DFT results

- Zn5Te4Se [P3m1], hole-type charge carriers: HSE06 + spin-orbit coupling peak thermoelectric power factor per relaxation time at 300 K 2.4 ×10¹⁰ W/(m K² s), peak thermoelectric power factor per relaxation time at 600 K 8.1 ×10¹⁰ W/(m K² s), peak thermoelectric power factor per relaxation time at 900 K 17 ×10¹⁰ W/(m K² s)
- 1L-PbI2 in contact with Rh(100): r2SCAN+rVV10 with HSE06 band edges (remark: the sheet didn't stay whole; this method failed a lab check: a barrier's change between two contacts, against spectra) Schottky barrier Φ_n 1.171 eV
- LaAu2Zn5 [Immm]: r2SCAN Au NQCC (absolute value) 170 MHz, highest-frequency Au NQR line 86.1 MHz
- Mo3Nb/a-SiO2 gate stack: r2SCAN (remark: a learned potential made the glass) unrelaxed W_sep 1.837 J/m2